According to r2SCAN, a threefold-coordinated Si with two O and one Si neighbours and an unpaired dangling bond, near the SiO2/Si(001) interface (model 2) (0.9 Å into the amorphous SiO2 from interface 1, total charge 0, reaction: Si-H + HF → Si-F + H2) (remark: one path at one site in one model; the reactants have a lower arrangement; not checked against measurements) has a forward barrier of 1.14 eV and a reaction energy (final less initial state) of -1.46 eV.
At the HSE06 level, a Si dangling bond (backed by three C) near the interface of SiO2 on the polar faces of 4H-SiC (0.8 Å into the 4H-SiC from interface 1, the Si face, (0001), of 4H-SiC against SiO2, total charge 0, reaction: Si-H + H2O → Si-OH + H2) (remark: one path at one site in one model; not checked against measurements) shows a forward barrier of 2.07 eV, a reverse barrier of 2.07 eV and a reaction energy (final less initial state) of 0.00 eV.
At the HSE06 level, oxygen vacancy near the a-SiO2/a-InGaZnO4 interface (model 2) (5.4 Å into the amorphous SiO2 from interface 1, total charge 0, reaction: Si-Si + NH3 → Si-NH2 + H-Si) (remark: one path at one site in one model; not checked against measurements) shows a forward barrier of 2.56 eV, a reverse barrier of 1.93 eV and a reaction energy (final less initial state) of 0.63 eV.